The reaction O-H* + Ru(tmm)(CO)3 → O-Ru(CO)3(tmm·H)* (Ru(tmm)(CO)3 = tricarbonyl(trimethylenemethane)ruthenium) at a full inhibitor layer of acetic acid (bound by AcOH + OH* → C2H3O2* + H2O; 6.7 per nm²), less one molecule per cell, on amorphous HfO2 with 6.7 OH per nm² (1.19 nm² cell) was studied in ωB97M-V//r²SCAN+rVV10 (remark: not checked against measurements; a surface atom is drawn up, over an unknown barrier; one patch of a glass that a learned potential made), where its ΔE, separated reactants → adsorbed products equals 0.44 eV.

Within r²SCAN+rVV10//rev-vdW-DF2, the reaction Ru(C6H6)(tmm)* + O* → Ru(CH2C(CH)CH2)(C6H6)* + OH* on Ru(0001) (tmm: trimethylenemethane) (remark: this method puts whole depositions too far uphill) is found to have an energy change of the surface reaction, each species adsorbed on its own of -1.93 eV.

Within ωB97M-V//r²SCAN+rVV10, the reaction [C4H12NSi]* + Mo(CO)6 → [C4H12NSi]Mo(CO)5* + CO at a full inhibitor layer of bis(dimethylamino)dimethylsilane (bound by SiMe2(NMe2)2 + H* → SiC4H12N* + C2H7N; 2.1 per nm²), less one molecule per cell, on a-SiO₂ with an OH site density of 4.1 sites/nm² (simulation cell cross-section 1.45 nm²) (remark: not checked against measurements; one patch of a glass that a learned potential made; the reference layer relaxed to a lower form; the slab has a lower form) is found to have a ΔE, separated reactants → adsorbed products of 0.15 eV and a reaction energy including product desorption, relative to the separated reactants of 0.34 eV.

Within RPBE//rev-vdW-DF2, the reaction RhH* → Rh* + H* on Rh(111) (remark: this method puts whole depositions too far uphill) is found to have an energy change of the surface reaction, each species adsorbed on its own of 0.09 eV.

the reaction Mo(CH2CHCH2)Cp(CO)2* + H* → MoCp(CO)2* + CH3CHCH2* on Mo(321) was studied in optB88-vdW//rev-vdW-DF2 (remark: this method puts whole depositions too far uphill), where its energy change of the surface reaction, each species adsorbed on its own equals -0.43 eV.

The reaction BuSH → SBu* + H* (by S-H scission, with the H going to the surface's O; BuSH = butanethiol) on W(110) with a (2×1) array of threefold-coordinated O adatoms at a coverage of 0.5 ML (simulation cell cross-section 1.13 nm²) was studied in optB88-vdW//r²SCAN+rVV10 (remark: not checked against measurements), where its ΔE, separated reactants → adsorbed products equals -1.45 eV.

Within optB88-vdW//r²SCAN+rVV10, the reaction N-H* + HfCp(OMe)3 → N-Hf(C5H5)(OMe)2* + MeOH (HfCp(OMe)3 = (cyclopentadienyl)trimethoxohafnium) on amorphous Si₃N₄ surface with 4.3 NH₂ nm⁻² and 4.3 NH nm⁻² (simulation cell cross-section 1.16 nm²) (remark: not checked against measurements; its edge-sharing tetrahedra may be unusually reactive; one patch of a glass that a learned potential made; the slab has a lower form) is found to have a ΔE, separated reactants → adsorbed products of -0.64 eV, a reaction energy including product desorption, relative to the separated reactants of -0.14 eV and a reaction energy for desorption of the gaseous product of 0.50 eV.

The reaction Ru(tmm)(CO)3 → Ru(tmm)(CO)2* + CO (Ru(tmm)(CO)3 = tricarbonyl(trimethylenemethane)ruthenium) at a full inhibitor layer of aniline (bound by aniline + OH* → C6H6N* + H2O; 2.3 per nm²) on hydroxylated m-ZrO₂(1̄11) slab carrying 4.5 bridging OH per nm² (simulation cell cross-section 1.33 nm²) was studied in rev-vdW-DF2//r²SCAN+rVV10 (remark: not checked against measurements; other bonds change too), where its reaction energy including product desorption, relative to the separated reactants equals 0.72 eV.

Within RPBE//rev-vdW-DF2, the reaction IrCp(CO)2* → Ir(CO)2* + (Cp)* on Ir(111) (remark: this method puts whole depositions too far uphill) is found to have an energy change of the surface reaction, each species adsorbed on its own of -0.46 eV.

The reaction [C4H9O3P]H* + HfCl4 → [C4H9O3P]HfCl3* + HCl at a full inhibitor layer of butylphosphonic acid (bound by BuPO3H2 → PC4H10O3* + ½ H2; 5.6 per nm²), less one molecule per cell, on TiN (100), bare (simulation cell cross-section 1.78 nm²) was studied in rev-vdW-DF2//r²SCAN+rVV10 (remark: not checked against measurements; the separated products may be too high), where its reaction energy including product desorption, relative to the separated reactants equals 1.17 eV.

the reaction Si2H6* + Cl* → SiH3SiH2* + HCl* on Ni/Si-terminated NiSi(111) was studied in RPBE//rev-vdW-DF2 (remark: not checked against measurements), where its energy change of the surface reaction, each species adsorbed on its own equals 0.41 eV.

Within RPBE//rev-vdW-DF2, the splitting of adsorbed SiH₂OH into adsorbed SiHOH and one hydrogen adatom on the silicon-terminated (101̄1) plane of hexagonal MoSi₂ (remark: not checked against measurements; the surface itself rearranges) is found to have an energy change of the surface reaction, each species adsorbed on its own of -0.46 eV.

Within RPBE//r²SCAN+rVV10, the etch step (*Ge)SiCl3 + Cl2(g) → *GeCl + SiCl4(g) (Cl2 breaking the last Si-Ge back bond; once the site has reacted with 2 Cl2; Ge in place of three of the site's Si neighbours) on (2×1) Si(100) with Cl on every dimer atom, one each (1.18 nm^2 surface supercell) (remark: not checked against measurements; includes the strain of a crowded layer) is found to have a reaction energy at infinite separation of both reactants and products of -4.79 eV.

Within RPBE//rev-vdW-DF2, Al–acac cleavage in Al(CH₃CH(CH₂)CH₃)(acac)* forming Al(CH₃CH(CH₂)CH₃)* and acac* on the Al/Ni-terminated (110) surface of NiAl (acac: acetylacetonate) (remark: this method puts whole depositions too far uphill) is found to have an energy change of the surface reaction, each species adsorbed on its own of 0.72 eV.

the reaction SiIN(CH3)2* → N(CH3)2* + SiI* on Si-terminated C49-TiSi2(021) (axes a < c < b) was studied in r²SCAN+rVV10//rev-vdW-DF2 (remark: not checked against measurements), where its energy change of the surface reaction, each species adsorbed on its own equals -0.46 eV.